We ran r2SCAN with half a core hole on an O atom (neighbours Zn at 1.85 Å (which has 3 O), Zn at 1.97 Å (5 O), In at 2.09 Å (5 O); 2.97 Å from the defect) at an O vacancy (charge +2; the missing O was bonded to 2 In, 1 Ga and 1 Zn; nearest metals Zn at 2.5 Å, In at 2.5 Å, Ga at 2.7 Å, In at 2.8 Å and Zn at 3.1 Å) in amorphous InGaZnO4 (remark: such values missed their lab check; a learned potential made the glass) and found that its O K-edge XANES onset shift (same atom, with defect minus without) is -0.07 eV and its O K-edge XAS spectral centroid relative to that of the same atom in the absence of the defect is 0.02 eV.